According to HISS, RuPtCuAl (space group F-43m) has a calculated E_g of 0.00 eV.
According to HSE, K2RhO2F (space group P-3m1) has a calculated E_g of 3.26 eV.
At the HSEsol level, Ga2CS (space group I-42d) (-2.4% biaxial strain parallel to (100)) shows a calculated E_g of 2.24 eV.
At the HISS+SOC level, CoRhAs2 (space group Pmn21) shows a calculated E_g of 0.00 eV.
According to HSE, GeTiO4 (space group Cmmm) (fixed GeSiO4 cell) has a calculated E_g of 3.25 eV.
According to r²SCAN, ordered Sc0.5In0.25Al0.25N (space group Cmmm) has a calculated E_g of 1.34 eV.
At the HSE level, NbRu4Mo (space group P-6m2) shows a calculated E_g of 0.00 eV.
According to HSE12, LaNi (space group C2/m) has a calculated E_g of 0.00 eV. When LaNi (Cmcm) is measured, the band gap is 0 eV (a metal, no gap).